Compound, System, Functional, Remark, Lowest principal static permittivity, Middle principal static permittivity, Highest principal static permittivity
Ruddlesden-Popper phase Sr4Ti3O10 with 1 Ba substituted for Sr in a cell of 2 formula units, "stress-free, space group Amm2, the ideal Ruddlesden-Popper cell's axes a ≤ b, single domain at 0 K and fixed strain", r2SCAN+rVV10 with PBEsol's Born charges and ε∞, this method missed its lab check; a very soft mode makes the permittivity uncertain along one axis; functionals disagree over twofold along one direction, 39.4, 446, 510